Simulation summary

According to r2SCAN+rVV10, C30H30N4O8 (space group P-1) has a calculated smallest direct band-gap energy Eg,dir of 1.70 eV. According to hybrid DFT (HSE06), Cs2CeAg2S4 (space group C2/m) has a calculated smallest direct band-gap energy Eg,dir of 1.70 eV, a calculated band-gap energy (incl. SOC) of 1.32 eV and a calculated minimum direct band gap with spin-orbit coupling of 1.56 eV.